Calculations on an O atom (bonded to 1 In and 2 Ga; 3.10 Å from the defect) at an O vacancy holding two H (charge +2; as one H on metal and a hydroxyl; the missing O was bonded to 1 In, 1 Ga and 1 Zn; nearest metals Zn at 1.9 Å, Ga at 2.0 Å, In at 2.5 Å, Ga at 2.7 Å and Ga at 3.1 Å) in a-InGaZnO₄ with LAK on r2SCAN geometries (remark: such values missed their lab check; a learned potential made the glass) yield a C_Q(¹⁷O) of 2.98 MHz.